When Ca1 Cu3 Zn2 (Cmmm, orthorhombic) ([100] axis strained uniaxially by +1.5%) is calculated with DFT (r2SCAN), the lattice constant a is 5.302 Å, the lattice constant b is 8.799 Å, the lattice constant c is 4.061 Å, the density is 6.336 g/cm³, the mean distance to the nearest neighbour is 2.585 Å and the shortest distance from Ca to its first shell of neighbours is 2.976 Å. We ran r2SCAN+D3(BJ) on ordered Mg0.5Zn0.5O (P-6m2, hexagonal) ((10-10) in-plane biaxial strain of -2.25%) and found that its mean electron mass is 0.28 m_e. We ran DFT-PBEsol on a nanosheet of ordered PbS0.5Se0.5 and found that its mean distance to the nearest neighbour is 2.726 Å, its height between the outermost atoms is 2.779 Å, its lattice constant a is 4.254 Å, its lattice constant b is 4.256 Å and its mean distance from the Pb site to its first shell of neighbours is 2.928 Å. We ran MACE-MPA-0 (machine-learned potential) on Al8 Au3 Ti1 (C222, orthorhombic) (remark: without LO-TO splitting) and found that its top optical phonon is 315 cm-1.